{"formula": "BiIn4Ag2SbTe4", "sg": "C222, #21", "xc": "BEEF-vdW", "volume per atom [Å3/atom]": 37.3}
{"formula": "SrAu2Ag2", "sg": "I4/mmm", "xc": "HISS", "DOS within ~0.4 eV of EF [states/eV per atom]": 0.286}
{"formula": "antiperovskite SnSr3O", "xc": "MACE-MPA-0 (machine-learned potential)", "bulk modulus K [GPa]": 46}
{"formula": "PtTiSn2S4Te4", "sg": "Cm, #8", "xc": "DFT-PBEsol", "heat of formation [eV per atom]": -0.46}
{"formula": "MgB4", "sg": "Pnma, #62", "case": "Sr_Mg, 1 in 8", "xc": "TASK", "calculated largest gap near EF [eV]": 0.461, "calculated E_gap (HOMO-LUMO) [eV]": 0.461}
{"formula": "V2NiMnO7", "sg": "C2, #5", "xc": "DFT-PBEsol", "remark": "not the ground state", "magnetization M [Bohr magnetons per atom]": 0.63}
{"formula": "hexagonal GaInO3", "sg": "P63/mmc, #194", "case": "Fe_In, 1 in 6", "xc": "DFT-r2SCAN", "total spin magnetic moment of the cell [Bohr magnetons]": 4.998, "maximum local spin moment [Bohr magnetons]": 4.170}
{"formula": "rock-salt InAs", "sg": "Fm-3m", "case": "Pt substituting for In, 1 in 16", "xc": "DFT-PBEsol", "remark": "doubtful", "substitution energy E_sub [eV]": -0.76}
{"formula": "Sc5SiSe4S", "sg": "C2/m, #12", "xc": "MACE-MPA-0 (machine-learned potential)", "heat of formation [eV per atom]": -1.56}
{"formula": "Sn2Rh", "sg": "I4/mcm, #140", "case": "Ag_Rh, 1 in 8", "xc": "PET-MAD-S 1.6 (machine-learned potential)", "substitution energy E_sub [eV]": 1.52}
{"formula": "Al5Ru6Mo", "sg": "Immm, #71", "case": "(001) slab, 6.3 Å film", "xc": "DFT-PBEsol", "workfunction [eV]": 4.73}
{"formula": "In2BiLaO6", "sg": "Pmn21, #31", "xc": "DFT (LDA)", "alloy formation enthalpy from the Pnma parent compounds LaInO3 and BiInO3 [meV atom⁻¹]": 2.717}
{"formula": "TaTiSi", "sg": "P31m, #157", "xc": "DFT-HSE06", "DOS within ~0.4 eV of EF [states/eV per atom]": 0.586}
{"formula": "NiPt5Co4", "sg": "P4/mmm, #123", "case": "(110) slab, 5.7 Å film", "xc": "DFT-r2SCAN", "mean NN distance [Å]": 2.613, "slab thickness between the outermost nuclei [Å]": 3.808, "separation of the closest pair of atoms [Å]": 2.565}
{"formula": "Ti3Hf3GeSi2", "sg": "P-62m, #189", "xc": "PET-MAD-S 1.6 (machine-learned potential)", "volume per atom [Å3/atom]": 17.4}
{"formula": "GaI2", "sg": "C2, #5", "case": "(100) slab, 8.2 Å film", "xc": "DFT-r2SCAN", "calculated VBM–CBM gap [eV]": 2.98}